orthorhombic F3Y by r2SCAN → ρ_calc 5.06 g cm⁻³, formation energy ΔEcp relative to the most competing phases -1051 meV atom⁻¹, energy of cohesion 6.18 eV per atom [experimental value: density = 5.069 g/cm³, cohesive energy = 6.14 eV per atom (heats of formation)]
O3V2 (Ia-3) by r2SCAN → ρ_calc 4.86 g cm⁻³, formation energy ΔEcp relative to the most competing phases 24 meV atom⁻¹, energy of cohesion 6.20 eV per atom, DOS at EF 0.56 per eV per atom [experimental value: O3V2 (R-3c): cohesive energy = 6.2 eV per atom (heat of atomization of crystalline solid); O3V2 (corundum, R-3c): density = 4.87 g/cm³ (given as specific gravity)]
N2NaO2Zr3 (R-3m) by r2SCAN → ρ_calc 6.08 g cm⁻³, formation energy ΔEcp relative to the most competing phases 43 meV atom⁻¹, energy of cohesion 6.53 eV per atom, DOS at EF 0.31 per eV per atom
HfO40Ta7V7W (Cm) by r²SCANh → ρ_calc 4.75 g cm⁻³, formation energy ΔEcp relative to the most competing phases 30 meV atom⁻¹